crystal; system; theory; remark; result
Ta(110) (clean surface); ordered monolayer of the phosphonic acid C18H39O3P (R-PO(OH)2 → RPO3H* + ½ H2, R = octadecyl); r2SCAN+rVV10 on rev-vdW-DF2 geometries; this kind of calculation missed its lab check; grafting density σ with minimum energy per molecule (σ = 3.72, 4.35 or 5.21) 3.72 molecules/nm²
Cu(100) (clean surface); ordered monolayer of the phosphonic acid C2H7O3P (R-PO(OH)2 → RPO3H* + ½ H2, R = ethyl); r2SCAN+rVV10 on rev-vdW-DF2 geometries; "this kind of calculation missed its lab check; at one density or more, a proton has passed between the heads, so the equation gives their average form"; grafting density σ with minimum energy per molecule (σ = 3.94, 4.51 or 5.26) 4.51 molecules/nm²
bare Mo(110); ordered monolayer of the carboxylic acid C13H26O2 (R-COOH → RCOO* + ½ H2, R = dodecyl); optB88-vdW on rev-vdW-DF2 geometries; "this kind of calculation missed its lab check; at one density or more, a carboxylate has bent over, and binds through its carbon too"; grafting density σ with minimum energy per molecule (σ = 3.58, 4.09 or 4.77) 3.58 molecules/nm²
clean (0001) facet of α-phase Al2O3; ordered monolayer of the phosphonic acid C2H7O3P (R-PO(OH)2 → RPO3H* + H*, R = ethyl, H* on a surface anion); r2SCAN+rVV10 on rev-vdW-DF2 geometries; "this kind of calculation missed its lab check; at one density or more, protons moved, so the layer isn't quite the equation's product; at one density or more, includes a rearrangement of the surface"; grafting density σ with minimum energy per molecule (σ = 2.56, 3.41 or 5.11) 2.56 molecules/nm²
bare monoclinic HfO2(001) substrate; ordered monolayer of the thiol C6H6S (R-SH → RS* + H*, R = phenyl, H* on a surface anion); optB88-vdW on rev-vdW-DF2 geometries; "this kind of calculation missed its lab check; at one density or more, includes a rearrangement of the surface"; surface density that minimises the energy per molecule, of the two values 2.53 and 3.79 2.53 molecules/nm²
bare anatase TiO2(101); ordered monolayer of the amine C12H27N (R-NH2 → RNH2*, R = dodecyl); rev-vdW-DF2; this kind of calculation missed its lab check; grafting density σ with minimum energy per molecule (σ = 2.58, 3.45 or 5.17) 2.58 molecules/nm²
bare (100) surface of TiN; ordered monolayer of the phosphonic acid C10H6F17O3P (R-PO(OH)2 → RPO3H* + ½ H2, R = 1H,1H,2H,2H-perfluorodecyl); rev-vdW-DF2; this kind of calculation missed its lab check; grafting density σ with minimum energy per molecule (σ = 2.8, 3.2 or 3.74) 3.20 molecules/nm²
H-terminated Si(111) (one H per surface Si atom); ordered monolayer of the alkene C10H20 (Si-H* + R-CH=CH2 → Si-CH2CH2R*, R = octyl); optB88-vdW on rev-vdW-DF2 geometries; this kind of calculation missed its lab check; grafting density σ with minimum energy per molecule (σ = 3.13, 3.91 or 5.21) 3.91 molecules/nm²
bare monoclinic WO3(001) substrate; ordered monolayer of the sulfonic acid C12H26O3S (R-SO3H → RSO3* + H*, R = dodecyl, H* on a surface anion); r2SCAN+rVV10 on rev-vdW-DF2 geometries; "this kind of calculation missed its lab check; at one density or more, protons moved, so the layer isn't quite the equation's product"; surface density that minimises the energy per molecule, of the two values 1.84 and 3.69 3.69 molecules/nm²
(101) surface of α-cristobalite SiO2 with a single-silanol density of 4.9 nm⁻²; ordered monolayer of the silanetriol C8H20O3Si (O-H* + R-Si(OH)3 → O-Si(OH)2R* + H2O, R = octyl); BEEF-vdW on rev-vdW-DF2 geometries; "this kind of calculation missed its lab check; the silanes aren't cross-linked"; surface density that minimises the energy per molecule, of the two values 2.45 and 4.9 2.45 molecules/nm²
bare (111) surface of Cu2O; ordered monolayer of the alcohol C10H5F17O (R-OH → RO* + H*, R = 1H,1H,2H,2H-perfluorodecyl, H* on a surface anion); optB88-vdW on rev-vdW-DF2 geometries; "this kind of calculation missed its lab check; a non-stoichiometric surface may be more stable; at one density or more, protons moved, so the layer isn't quite the equation's product; at one density or more, includes a rearrangement of the surface; at one density or more, the reference surface relaxed to a lower form"; grafting density σ with minimum energy per molecule (σ = 1.61, 2.15 or 3.23) 3.23 molecules/nm²
W(110) (clean surface); ordered monolayer of the carboxylic acid C13H26O2 (R-COOH → RCOO* + ½ H2, R = dodecyl); optB88-vdW on rev-vdW-DF2 geometries; "this kind of calculation missed its lab check; at one density or more, a carboxylate has bent over, and binds through its carbon too; at one density or more, a packing with broken molecules is lower, so the layer may not last"; grafting density σ with minimum energy per molecule (σ = 3.54, 4.04 or 4.72) 3.54 molecules/nm²